## Ba2SrSeO6 (space group Fm-3m)
HSE06@PBE results
calculated band gap: 4.55 eV

## In4PAs3 (space group Pmm2), +2.4% biaxial strain in the (001) plane
GFN1-xTB (tight binding) results
volume: 28.0 Å³ per atom

## HfTiSbP (space group P-6m2), P3m1 order with 5% unlike pairs
DFT-PBE results
density of states within about 0.4 eV of the Fermi level: 0.375 states/eV per atom
energy relative to the P63mc order: 8.110 meV/atom

## HfNbO4 (space group Pmmn)
DFT-PBE results
remark: without LO-TO splitting
top optical phonon: 661 cm⁻¹

## BiVS4 (space group P-6m2)
DFT (LDA) results
net moment: 0.08 μB per atom

## KLiTa2O6 (space group C2)
DFT-PBEsol results
lattice constant a: 5.269 Å
lattice constant b: 9.539 Å
lattice constant c: 5.482 Å
density: 6.075 g/cm³
mean distance to the nearest neighbour: 2.039 Å
β of the conventional cell: 91.15 °

## AgCu4 (space group C2/m), ε_biax = +2% in the (100) plane
MACE-MPA-0 (machine-learned potential) results
energy relative to the unstrained cell: 2.110 meV/atom
mean in-plane stress, positive in tension: 1.021 GPa

## VMoCl6 (space group P-31m), ε_biax = -1% in the (10-10) plane
DFT (LDA) results
net moment: 0.00 μB per atom

## Al3PAs2 (space group P3m1), ε_biax = +0.5% in the (0001) plane
DFT-r2SCAN results
energy relative to the unstrained cell: 0.584 meV/atom
mean in-plane stress, positive in tension: 0.895 GPa

## BaSrTiZrO6 (space group F-43m)
DFT-HSE06 results
calculated band gap: 3.93 eV

## LiAg2 (space group P6/mmm)
PET-OMat-S (machine-learned potential) results
elastic constant C11: 84.78 GPa
elastic constant C12: 73.40 GPa
elastic constant C13: 15.78 GPa
elastic constant C33: 126.4 GPa
elastic constant C44: -0.89 GPa

## ordered Sn0.5Ge0.5O2 (space group Cmmm), +1.6% [100] uniaxial strain
rigid-ion Morse (force field) results
energy relative to the unstrained cell: 3.082 meV/atom
uniaxial stress, positive in tension: 5.738 GPa